Calculated properties

1. WPd₃ (Pmmn), (100) face, d_slab = 6.8 Å: r²SCAN work function 5.03 eV
2. InSbSSe₂, neutral antisite Se on the In sublattice in a sheet, 35 atoms per supercell: HSE06 (remark: doubtful) electron affinity 4.47 eV
3. CaCuP2, (100) film, about 10 Å thick (on the ordered crystal's own axes): HSE06 (remark: doubtful) density of states within about 0.2 eV of the Fermi level 0.235 states/eV per atom
4. Rh₂Cu₅ (C2/c): mBEEF (remark: doubtful: it includes the strain energy of another functional's geometry) formation energy 0.07 eV per atom
5. Ti₆Sn₂O (Fm3̄m), (111) face, d_slab = 4.8 Å: SevenNet-l3i5 (machine-learned potential) surface energy 1.26 J/m²
6. Ga₆Te₄SeS, neutral Te-site vacancy (site 4 of 4) in a sheet, 60 atoms per supercell: HSE06 (remark: doubtful) ionization energy 5.80 eV
7. Mn₃Co₈Si₅ (Pm3̄m): PBEsol+DMFT largest lasting moment of a d shell in the paramagnet 3.334 μB, largest instantaneous moment of a d shell 3.525 μB
8. Ca₃InNSb₂ (Immm), Te replacing Sb, 1 of 10 replaced: r2SCAN+SOC (remark: doubtful: it includes the strain energy of another functional's geometry) substitution energy -1.28 eV